Computed values

We ran DFT-r2SCAN on Mn2Sn3O8 (C2/m) and found that its largest on-site spin moment is 4.292 Bohr magnetons.
We ran r2SCAN+D3(BJ) on ReMoTiS6 (Cm, no. 8) and found that its N(E) within ~0.2 eV of EF is 0.172 states/eV per atom.
We ran DFT-HSE06 on ordered CsO4I0.5Br0.5 (I-4m2, no. 119) and found that its mass per unit volume is 3.761 g cm⁻³, its mean nearest-neighbour distance is 1.937 angstrom, its cell parameter a is 5.977 angstrom, its lattice parameter c is 14.85 angstrom, its average distance between Br and its 4 nearest neighbours is 1.616 angstrom and its average distance between I and its 4 nearest neighbours is 1.759 angstrom.
When Cd substituting for Au (6-fold site) in Au4PdY (R3m, no. 160) (6.25% Cd) is calculated with DFT-HSE06, the N(E) within ~0.4 eV of EF is 0.368 states/eV per atom.